Computed values

rev-vdW-DF2//r2SCAN+rVV10 run on OH-terminated amorphous HfO₂ (6.7 OH nm⁻²), reaction O-H* + Ge2H6 → O-GeH3* + GeH4, in-plane cell area 1.19 nm² (remark: r2SCAN+rVV10 missed its lab check on barriers; a higher saddle may lie on the way; an approximate top, which may be no true saddle; one patch of a glass that a learned potential made) finished: surface reaction barrier starting from the adsorbed state = 0.99 eV, transition-state energy relative to the separated reactants = 0.49 eV
RPBE//r2SCAN+rVV10 run on bare Ru(0001), reaction Ir(acac)3 → Ir(acac)2* + acac* (Ir(acac)3 = tris(acetylacetonato)iridium), 1.57 nm² cell (remark: r2SCAN+rVV10 missed its lab check on barriers; crowded by its periodic images; the adsorbed molecule has a nearly broken bond) finished: surface reaction barrier starting from the adsorbed state = 1.29 eV
ωB97M-V//r2SCAN+rVV10 run on a-Si₃N₄ surface bearing 4.3 NH₂ groups and 4.3 NH groups per nm², reaction C4H11O3Si* + H2 → Si(nBu)(OH)3 + H* at a full inhibitor layer of butyltrihydroxysilane (bound by Si(nBu)(OH)3 + NH2* → SiC4H11O3* + NH3; 3.4 per nm²), in-plane cell area 1.16 nm² (remark: r2SCAN+rVV10 missed its lab check on layers' densities and losses; its edge-sharing tetrahedra may be unusually reactive; one patch of a glass that a learned potential made; the slab has a lower form) finished: surface reaction barrier starting from the adsorbed state = 3.02 eV, transition-state energy relative to the separated reactants = 2.95 eV, ΔE_r for forming the adsorbed products from the non-interacting reactants = 1.22 eV, ΔE, separated reactants → separated products = 2.47 eV, desorption energy E_des of the gas-phase product = 1.25 eV
optB88-vdW//r2SCAN+rVV10 run on Cu2O(100) with 5.6 bridging OH per nm² (a model of copper's native oxide), carrying the product of O-H* + CoCp2 → O-Co(C5H5)* + CpH, reaction Co(C5H5)* + H2 → CoH* + CpH, in-plane cell area 1.43 nm² (remark: not checked against measurements; a bond of the adsorbed molecule is much longer than in the gas; a spin crossing wasn't calculated; the precursor's own reaction is doubtful) finished: surface reaction barrier starting from the adsorbed state = 0.63 eV
r2SCAN+rVV10 run on clean TiN(100) surface, reaction C4H10N* → C4H9N + H* at a full inhibitor layer of butylamine (bound by BuNH2 → C4H10N* + ½ H2; 5.6 per nm²), in-plane cell area 1.78 nm² (remark: this method missed its lab check on layers' densities and losses) finished: E_a = 1.20 eV, reaction energy with products adsorbed = 1.16 eV, energy of reaction to the separated products = 2.50 eV, desorption energy E_des of the gas-phase product = 1.35 eV
optB88-vdW//r2SCAN+rVV10 run on θ-TaN(0001) with every next-layer N site taken by NH, reaction N-H* + Hf(NMe2)4 → N-Hf(NMe2)3* + HNMe2 (Hf(NMe2)4 = tetrakis(dimethylamido)hafnium), in-plane cell area 0.89 nm² (remark: r2SCAN+rVV10 missed its lab check on barriers; a structure isn't fully relaxed; crowded by its periodic images; its electronic state is in doubt) finished: surface reaction barrier starting from the adsorbed state = 1.00 eV
r2SCAN+rVV10 run on hydroxylated hexagonal La₂O₃(0001) (10.0 OH/nm²), reaction O-H* + Hf(NMe2)4 → O-Hf(NMe2)3* + HNMe2 (Hf(NMe2)4 = tetrakis(dimethylamido)hafnium), in-plane cell area 1.20 nm² (remark: this method missed its lab check on barriers; a lower path may exist; includes a rearrangement of the surface; other bonds change too; the slab has a lower form; the surface has many forms, and lower ones may exist) finished: surface reaction barrier starting from the adsorbed state = 0.30 eV
RPBE//r2SCAN+rVV10 run on bare W(110) slab, reaction C4H11Si* → C4H9* + H2Si* at a full inhibitor layer of butylsilane (bound by SiH3(nBu) → SiC4H11* + ½ H2; 4.7 per nm²), in-plane cell area 1.48 nm² (remark: r2SCAN+rVV10 missed its lab check on layers' densities and losses; a higher saddle may lie on the way) finished: E_a = 2.53 eV
HSE06-D3(BJ)//r2SCAN+rVV10 run on Si(100)-(2×1), with one H on each dimer atom, reaction Si-H* + Mo(NtBu)2(NMe2)2 → Si-NMe2* + MoH(NtBu)2(NMe2) (Mo(NtBu)2(NMe2)2 = bis(tert-butylimido)bis(dimethylamido)molybdenum), 2.36 nm² cell (remark: r2SCAN+rVV10 missed its lab check on barriers; a lower path may exist) finished: surface reaction barrier starting from the adsorbed state = 0.84 eV, transition-state energy relative to the separated reactants = 0.00 eV
HSE06-D3(BJ)//r2SCAN+rVV10 run on OH-terminated wz-CoO(0001), 5.7 bridge-bonded OH per nm², a model for cobalt's native oxide, reaction Ru(PhEt)(Et-chd) → Ru(PhEt)* + Et-chd (Ru(PhEt)(Et-chd) = (1-ethyl-1,4-cyclohexadiene)(ethylbenzene)ruthenium), in-plane cell area 1.40 nm² (remark: r2SCAN+rVV10 missed its lab check on barriers; a lower path may exist; crowded by its periodic images) finished: surface reaction barrier starting from the adsorbed state = 1.44 eV
r2SCAN+rVV10 run on OH-terminated amorphous SiO₂ (4.1 OH nm⁻²), reaction C6H6O3P* + H* → C6H6 + HO3P* at a full inhibitor layer of phenylphosphonic acid (bound by PhPO3H2 + OH* → PC6H6O3* + H2O; 3.4 per nm²), in-plane cell area 1.45 nm² (remark: this method missed its lab check on layers' densities and losses; one patch of a glass that a learned potential made; other bonds change too; the slab has a lower form) finished: E_a = 3.27 eV, highest barrier measured from an on-path minimum = 3.33 eV, reaction energy with products adsorbed = 0.13 eV, energy of reaction to the separated products = 0.59 eV, desorption energy E_des of the gas-phase product = 0.46 eV
r2SCAN+rVV10 run on hydrogen-passivated Si₀.₅Ge₀.₅(100)-(2×1) surface with a single H on every dimer atom, reaction Ge-H* + MoOCl4 → Ge-MoOCl3* + HCl, in-plane cell area 1.22 nm² (remark: this method missed its lab check on barriers; an electron probably moves on adsorption; one random arrangement of the alloy) finished: surface reaction barrier starting from the adsorbed state = 0.95 eV
HSE06-D3(BJ)//r2SCAN+rVV10 run on hydroxylated monoclinic ZrO2(-111), with 4.5 bridging OH per nm², reaction Ru(acac)3 → RuC15H21O6* (in which its C bonds to the surface's O; Ru(acac)3 = tris(acetylacetonato)ruthenium), 1.33 nm² cell (remark: r2SCAN+rVV10 missed its lab check on barriers; a lower, reacted state exists; crowded by its periodic images) finished: surface reaction barrier starting from the adsorbed state = 0.59 eV
rev-vdW-DF2//r2SCAN+rVV10 run on bare Cu(111) slab, reaction Si(OH)(OtBu)3 → C12H27O4Si* + H* (by O-H scission; Si(OH)(OtBu)3 = tris(tert-butoxy)(hydroxy)silane), in-plane cell area 1.48 nm² (remark: r2SCAN+rVV10 missed its lab check on barriers) finished: surface reaction barrier starting from the adsorbed state = 0.97 eV, transition-state energy relative to the separated reactants = 0.03 eV
HSE06-D3(BJ)//r2SCAN+rVV10 run on bare amorphous Al₂O₃ substrate, reaction Ru(dmbd)(CO)3 → Ru(dmbd)(CO)2* + CO (Ru(dmbd)(CO)3 = tricarbonyl(2,3-dimethylbutadiene)ruthenium), in-plane cell area 1.11 nm² (remark: r2SCAN+rVV10 missed its lab check on barriers; one patch of a glass that a learned potential made) finished: surface reaction barrier starting from the adsorbed state = 1.28 eV, transition-state energy relative to the separated reactants = 0.04 eV
r2SCAN+rVV10 run on bare Mo(110) slab, reaction [C8H17O3P]H* + MoCl5 → [C8H17O3P]MoCl4* + HCl at a full inhibitor layer of octylphosphonic acid (bound by OctPO3H2 → PC8H18O3* + ½ H2; 5.9 per nm²), in-plane cell area 1.54 nm² (remark: not checked against measurements; from a constrained structure, not a true saddle; the adsorbed precursor is ionized, so this holds only at about one per cell) finished: surface reaction barrier starting from the adsorbed state = 7.77 eV
rev-vdW-DF2//r2SCAN+rVV10 run on (0001)-oriented wurtzite ZnO with a hydroxyl-terminated surface carrying 5.6 bridged OH groups/nm², reaction O-H* + RuCp2 → O-Ru(C5H5)* + CpH (RuCp2 = bis(cyclopentadienyl)ruthenium), in-plane cell area 1.08 nm² (remark: r2SCAN+rVV10 missed its lab check on barriers; the polar slab has an unscreened field) finished: surface reaction barrier starting from the adsorbed state = 1.78 eV, transition-state energy relative to the separated reactants = 1.21 eV
ωB97M-V//r2SCAN+rVV10 run on 4H-SiC(0001) surface with each outermost Si atom capped by a single H, reaction Ru(dmbd)(CO)3 → Ru(dmbd)(CO)2* + CO (Ru(dmbd)(CO)3 = tricarbonyl(2,3-dimethylbutadiene)ruthenium), in-plane cell area 0.98 nm² (remark: r2SCAN+rVV10 missed its lab check on barriers; on the hexagonally stacked one of this polytype's two terraces) finished: surface reaction barrier starting from the adsorbed state = 1.54 eV, transition-state energy relative to the separated reactants = 1.00 eV
rev-vdW-DF2//r2SCAN+rVV10 run on model Ru native oxide: disordered RuO₂ overlayer on Ru(0001), 3.8 OH per nm², reaction RuCpEt(CO)2 → Ru(C5H5)(CO)2* + Et* (RuCpEt(CO)2 = dicarbonyl(cyclopentadienyl)(ethyl)ruthenium), in-plane cell area 1.57 nm² (remark: r2SCAN+rVV10 missed its lab check on barriers; its electronic state is in doubt; one patch of a glass that a learned potential made) finished: surface reaction barrier starting from the adsorbed state = 0.82 eV, transition-state energy relative to the separated reactants = 0.01 eV
r2SCAN+rVV10 run on amorphous MoO3 with 4.1 OH per nm² (a model of molybdenum's native oxide), reaction C4H10O3P* + H2 → BuPO3H2 + H* at a full inhibitor layer of butylphosphonic acid (bound by BuPO3H2 + OH* → PC4H10O3* + H2O; 3.4 per nm²), 1.46 nm² cell (remark: this method missed its lab check on layers' densities and losses; from a constrained structure, not a true saddle; one patch of a glass that a learned potential made; the reference surface relaxed to a lower form) finished: surface reaction barrier starting from the adsorbed state = 1.33 eV, transition-state energy relative to the separated reactants = 1.26 eV
r2SCAN+rVV10 run on bare Pt(111) slab, reaction Ru(acac)2(CO)2 → Ru(acac)(CO)2* + acac* (Ru(acac)2(CO)2 = bis(acetylacetonato)dicarbonylruthenium), in-plane cell area 1.67 nm² (remark: this method missed its lab check on barriers; a higher saddle may lie on the way; its electronic state is in doubt; the adsorbed molecule has a nearly broken bond; the saddle may be that of another motion) finished: surface reaction barrier starting from the adsorbed state = 1.05 eV
rev-vdW-DF2//r2SCAN+rVV10 run on bare (001) face of TiSi₂ in the C54 structure (Strukturbericht notation), reaction C4H9S* + H2O → BuSH + OH* at a full inhibitor layer of butanethiol (bound by BuSH → C4H9S* + H*; 5.1 per nm²), in-plane cell area 1.57 nm² (remark: r2SCAN+rVV10 missed its lab check on layers' densities and losses; a higher saddle may lie on the way; the slab has a lower form) finished: surface reaction barrier starting from the adsorbed state = 0.40 eV, transition-state energy relative to the separated reactants = 0.23 eV
r2SCAN+rVV10 run on amorphous TiO2 with 4.1 OH per nm², carrying the product of O-H* + Ru(chd)(CO)3 → O-Ru(CO)3(chd·H)*, reaction Ru(CO)3(chd·H)* + H2 → Ru(CO)2(chd·H)(H2)* + CO, in-plane cell area 1.46 nm² (remark: not checked against measurements; a lower path may exist; one patch of a glass that a learned potential made; the ligand could probably leave far faster unaided) finished: surface reaction barrier starting from the adsorbed state = 1.43 eV, transition-state energy relative to the separated reactants = 1.29 eV
rev-vdW-DF2//r2SCAN+rVV10 run on amorphous WO₃ slab with a surface OH density of 4.1 per nm², modeling the native oxide on tungsten, reaction C5H13O2Si* + H* → C3H8 + C2H6O2Si* at a full inhibitor layer of trimethoxy(propyl)silane (bound by Si(nPr)(OMe)3 + H* → SiC5H13O2* + CH4O; 2.0 per nm²), in-plane cell area 1.46 nm² (remark: r2SCAN+rVV10 missed its lab check on layers' densities and losses; a higher saddle may lie on the way; a lower path may exist; one patch of a glass that a learned potential made) finished: E_a = 2.06 eV